{"compound": "aqueous cleavage of the Si-Si bond of Si(OH)-Si at a corner of a ten-atom cage cut from silicon and capped with H, as on a (111) face (a cluster model of silicon) by F⁻ with NH4⁺", "system": "3 further explicit waters, etchant at 1 mol/L, its parts already together, associative path", "method": "ωB97M-V/SMD//B3LYP-D4", "remark": "this method missed its lab check", "gas-phase electronic part of the Gibbs energy barrier at 25 °C [kJ/mol]": -22.2, "continuum solvation part of the Gibbs energy barrier at 25 °C [kJ/mol]": 38.9, "zero-point part of the Gibbs energy barrier at 25 °C [kJ/mol]": -5.2, "thermal enthalpy part of the Gibbs energy barrier at 25 °C [kJ/mol]": 0.1, "entropic (-TΔS) part of the Gibbs energy barrier at 25 °C [kJ/mol]": 56.6}
{"compound": "breaking of the In-N bond in a cluster model of InN, In(OH)2(H2O)-NHIn(OH)2(H2O), on reaction with HF2⁻ in the aqueous phase", "system": "3 further explicit waters, etchant at 1 mol/L, a path on which the metal first binds the new group", "method": "ωB97M-V/SMD//B3LYP-D4", "remark": "this method missed its lab check; the metal has fewer neighbors than in many solids, so may react far more easily than its film; the metal may hold too few waters; ωB97M-V's barriers on metals are below measured ones; forms with a further bridge, which can be much lower, were left out", "gas-phase electronic part of the Gibbs energy barrier at 25 °C [kJ/mol]": 85.0, "continuum solvation part of the Gibbs energy barrier at 25 °C [kJ/mol]": -13.0, "zero-point part of the Gibbs energy barrier at 25 °C [kJ/mol]": -10.4, "thermal enthalpy part of the Gibbs energy barrier at 25 °C [kJ/mol]": 0.9, "entropic (-TΔS) part of the Gibbs energy barrier at 25 °C [kJ/mol]": -1.9}
{"compound": "reaction in which H2PO4⁻ cleaves the Si–O bond of the borosilicate glass model fragment Si(OH)3-OB(OH)2 in an aqueous medium", "system": "3 further explicit waters, etchant at 1 mol/L, associative path", "method": "ωB97M-V/SMD//B3LYP-D4", "remark": "this method missed its lab check", "gas-phase electronic part of the Gibbs energy barrier at 25 °C [kJ/mol]": -140.8, "continuum solvation part of the Gibbs energy barrier at 25 °C [kJ/mol]": 127.8, "zero-point part of the Gibbs energy barrier at 25 °C [kJ/mol]": 5.6, "thermal enthalpy part of the Gibbs energy barrier at 25 °C [kJ/mol]": -4.5, "entropic (-TΔS) part of the Gibbs energy barrier at 25 °C [kJ/mol]": 64.6}
{"compound": "aqueous OH⁻ cleaving the Si-Si bond of SiH(OH)-SiH2 in the ring SiH(OH)(SiH2)5 (amorphous Si, cluster model)", "system": "3 further explicit waters, etchant at 1 mol/L, associative path", "method": "ωB97M-V/SMD//B3LYP-D4", "remark": "this method missed its lab check", "gas-phase electronic part of the Gibbs energy barrier at 25 °C [kJ/mol]": 26.8, "continuum solvation part of the Gibbs energy barrier at 25 °C [kJ/mol]": 20.8, "zero-point part of the Gibbs energy barrier at 25 °C [kJ/mol]": 0.4, "thermal enthalpy part of the Gibbs energy barrier at 25 °C [kJ/mol]": -4.5, "entropic (-TΔS) part of the Gibbs energy barrier at 25 °C [kJ/mol]": 10.4}
{"compound": "the aqueous cleavage of the Si-O bond of Si(OH)-O at a corner of the cube Si8O12, whose other corners bear H (a cluster model of SiO2) by HF", "system": "3 further explicit waters, etchant at 1 mol/L, associative path", "method": "ωB97M-V/SMD//B3LYP-D4", "remark": "this method missed its lab check", "gas-phase electronic part of the Gibbs energy barrier at 25 °C [kJ/mol]": 25.1, "continuum solvation part of the Gibbs energy barrier at 25 °C [kJ/mol]": -20.0, "thermal enthalpy part of the Gibbs energy barrier at 25 °C [kJ/mol]": -0.8}
{"compound": "scission of the Sn-O bond of Sn(CH3)(OH)2-OSn(OH)2CH3 by HF2⁻ in aqueous medium, with Sn(CH3)(OH)2-OSn(OH)2CH3 a cluster model of a tin-oxo resist", "system": "3 further explicit waters, etchant at 1 mol/L, a path on which the metal first binds the new group", "method": "ωB97M-V/SMD//B3LYP-D4", "remark": "this method missed its lab check; the metal has fewer neighbors than in many solids, so may react far more easily than its film; the metal may hold too few waters; ωB97M-V's barriers on metals are below measured ones; forms with a further bridge, which can be much lower, were left out", "gas-phase electronic part of the Gibbs energy barrier at 25 °C [kJ/mol]": -29.1, "continuum solvation part of the Gibbs energy barrier at 25 °C [kJ/mol]": 54.8, "zero-point part of the Gibbs energy barrier at 25 °C [kJ/mol]": 1.9, "thermal enthalpy part of the Gibbs energy barrier at 25 °C [kJ/mol]": 0.3, "entropic (-TΔS) part of the Gibbs energy barrier at 25 °C [kJ/mol]": -1.1}
{"compound": "HF-mediated scission, with H3O⁺ present, of the Ge-Ge σ bond in Ge(GeH3)3-GeH3 in water (cluster model of germanium)", "system": "3 further explicit waters, etchant at 1 mol/L, its parts already together, dissociative path", "method": "ωB97M-V/SMD//B3LYP-D4", "remark": "this method missed its lab check; ωB97M-V's barriers for Ge and SiGe are far above those from measured etch rates", "gas-phase electronic part of the Gibbs energy barrier at 25 °C [kJ/mol]": 88.9, "continuum solvation part of the Gibbs energy barrier at 25 °C [kJ/mol]": 33.3, "zero-point part of the Gibbs energy barrier at 25 °C [kJ/mol]": -2.1, "thermal enthalpy part of the Gibbs energy barrier at 25 °C [kJ/mol]": 3.9, "entropic (-TΔS) part of the Gibbs energy barrier at 25 °C [kJ/mol]": 48.7}
{"compound": "Si–N bond cleavage by aqueous HF2⁻ in the silicon nitride cluster model Si(NH2)3-NH2", "system": "6 further explicit waters, etchant at 1 mol/L, associative path", "method": "ωB97M-V/SMD//B3LYP-D4", "remark": "this method missed its lab check; ωB97M-V's Si-N barriers are far below those from measured etch rates", "gas-phase electronic part of the Gibbs energy barrier at 25 °C [kJ/mol]": 39.9, "continuum solvation part of the Gibbs energy barrier at 25 °C [kJ/mol]": 1.7, "zero-point part of the Gibbs energy barrier at 25 °C [kJ/mol]": -13.9, "thermal enthalpy part of the Gibbs energy barrier at 25 °C [kJ/mol]": 3.7, "entropic (-TΔS) part of the Gibbs energy barrier at 25 °C [kJ/mol]": -8.7}
{"compound": "aqueous-phase reaction Si(OH)3-Si(SiH3)2GeH3 + F⁻ (Si–Si cleavage, SiGe cluster model)", "system": "3 further explicit waters, etchant at 1 mol/L, associative path", "method": "ωB97M-V/SMD//B3LYP-D4", "remark": "this method missed its lab check", "gas-phase electronic part of the Gibbs energy barrier at 25 °C [kJ/mol]": -134.0, "continuum solvation part of the Gibbs energy barrier at 25 °C [kJ/mol]": 85.4, "zero-point part of the Gibbs energy barrier at 25 °C [kJ/mol]": 19.0, "thermal enthalpy part of the Gibbs energy barrier at 25 °C [kJ/mol]": -6.5, "entropic (-TΔS) part of the Gibbs energy barrier at 25 °C [kJ/mol]": 72.7}
{"compound": "Si–Ge bond oxidation in Si(OH)2F-GeH3 (SiGe cluster model) by aqueous H2O2", "system": "3 further explicit waters, etchant at 1 mol/L, multistep oxidation", "method": "ωB97M-V/SMD//B3LYP-D4", "remark": "this method missed its lab check; ωB97M-V's barriers for Ge and SiGe are far above those from measured etch rates", "gas-phase electronic part of the Gibbs energy barrier at 25 °C [kJ/mol]": -11.7, "continuum solvation part of the Gibbs energy barrier at 25 °C [kJ/mol]": 36.8, "zero-point part of the Gibbs energy barrier at 25 °C [kJ/mol]": 3.6, "thermal enthalpy part of the Gibbs energy barrier at 25 °C [kJ/mol]": -3.6, "entropic (-TΔS) part of the Gibbs energy barrier at 25 °C [kJ/mol]": 60.1}
{"compound": "silicon-germanium bond oxidation by an aqueous etchant of H2O2 plus NH3 in the SiH(GeH3)2-GeH3 cluster used to model SiGe", "system": "3 further explicit waters, etchant at 1 mol/L, its parts already together, multistep oxidation", "method": "ωB97M-V/SMD//B3LYP-D4", "remark": "this method missed its lab check; ωB97M-V's barriers for Ge and SiGe are far above those from measured etch rates", "gas-phase electronic part of the Gibbs energy barrier at 25 °C [kJ/mol]": 35.7, "continuum solvation part of the Gibbs energy barrier at 25 °C [kJ/mol]": -6.8, "zero-point part of the Gibbs energy barrier at 25 °C [kJ/mol]": 2.0, "thermal enthalpy part of the Gibbs energy barrier at 25 °C [kJ/mol]": 2.4, "entropic (-TΔS) part of the Gibbs energy barrier at 25 °C [kJ/mol]": 50.5}
{"compound": "H2SO4-promoted Si–N hydrolysis of the silicon nitride model cluster Si(NHSiH3)2F-NHSiH3 in water", "system": "3 further explicit waters, etchant at 1 mol/L, its parts already together, associative path", "method": "ωB97M-V/SMD//B3LYP-D4", "remark": "this method missed its lab check; another of the molecules may react from a side branch more easily; ωB97M-V's Si-N barriers are far below those from measured etch rates", "gas-phase electronic part of the Gibbs energy barrier at 25 °C [kJ/mol]": -22.7, "continuum solvation part of the Gibbs energy barrier at 25 °C [kJ/mol]": 48.7, "zero-point part of the Gibbs energy barrier at 25 °C [kJ/mol]": 1.7, "thermal enthalpy part of the Gibbs energy barrier at 25 °C [kJ/mol]": -6.5, "entropic (-TΔS) part of the Gibbs energy barrier at 25 °C [kJ/mol]": 13.5}
{"compound": "reaction of the SiGe model cluster Ge(OH)3-SiH3 with OH⁻ and N(CH3)4⁺ in water that breaks the Ge–Si bond", "system": "3 further explicit waters, etchant at 1 mol/L, its parts already together, associative path", "method": "ωB97M-V/SMD//B3LYP-D4", "remark": "this method missed its lab check; ωB97M-V's barriers for Ge and SiGe are far above those from measured etch rates", "gas-phase electronic part of the Gibbs energy barrier at 25 °C [kJ/mol]": 91.1, "continuum solvation part of the Gibbs energy barrier at 25 °C [kJ/mol]": -6.0, "zero-point part of the Gibbs energy barrier at 25 °C [kJ/mol]": -10.8, "thermal enthalpy part of the Gibbs energy barrier at 25 °C [kJ/mol]": -4.4, "entropic (-TΔS) part of the Gibbs energy barrier at 25 °C [kJ/mol]": 11.1}
{"compound": "the aqueous cleavage of the Ti-O bond of Ti(OH)3-OTi(OH)3 (a cluster model of TiO2) by H3PO4", "system": "no further explicit waters, etchant at 1 mol/L, a path on which the metal first binds the new group", "method": "ωB97M-V/SMD//B3LYP-D4", "remark": "this method missed its lab check; the metal has fewer neighbors than in many solids, so may react far more easily than its film; the metal may hold too few waters; ωB97M-V's barriers on metals are below measured ones; forms with a further bridge, which can be much lower, were left out", "gas-phase electronic part of the Gibbs energy barrier at 25 °C [kJ/mol]": 0.9, "continuum solvation part of the Gibbs energy barrier at 25 °C [kJ/mol]": 57.7, "zero-point part of the Gibbs energy barrier at 25 °C [kJ/mol]": -2.7, "thermal enthalpy part of the Gibbs energy barrier at 25 °C [kJ/mol]": -3.4, "entropic (-TΔS) part of the Gibbs energy barrier at 25 °C [kJ/mol]": 6.0}
{"compound": "acid hydrolysis of the Si–N bond in the silicon nitride cluster model Si(OH)3-NHSiH3 by H3O⁺ in aqueous solution", "system": "6 further explicit waters, etchant at 1 mol/L, associative path", "method": "ωB97M-V/SMD//B3LYP-D4", "remark": "this method missed its lab check; ωB97M-V's Si-N barriers are far below those from measured etch rates", "gas-phase electronic part of the Gibbs energy barrier at 25 °C [kJ/mol]": -116.9, "continuum solvation part of the Gibbs energy barrier at 25 °C [kJ/mol]": 73.9, "zero-point part of the Gibbs energy barrier at 25 °C [kJ/mol]": 18.2, "thermal enthalpy part of the Gibbs energy barrier at 25 °C [kJ/mol]": -3.5, "entropic (-TΔS) part of the Gibbs energy barrier at 25 °C [kJ/mol]": 62.7}
{"compound": "aqueous cleavage of the Si-O bond of Si(OH)3-OAs(OH)2 (a cluster model of arsenic-doped oxide) by HF with HCl", "system": "3 further explicit waters, etchant at 1 mol/L, its parts already together, associative path", "method": "ωB97M-V/SMD//B3LYP-D4", "remark": "this method missed its lab check", "gas-phase electronic part of the Gibbs energy barrier at 25 °C [kJ/mol]": -73.3, "continuum solvation part of the Gibbs energy barrier at 25 °C [kJ/mol]": 51.6, "zero-point part of the Gibbs energy barrier at 25 °C [kJ/mol]": 9.8, "thermal enthalpy part of the Gibbs energy barrier at 25 °C [kJ/mol]": 0.3, "entropic (-TΔS) part of the Gibbs energy barrier at 25 °C [kJ/mol]": 54.5}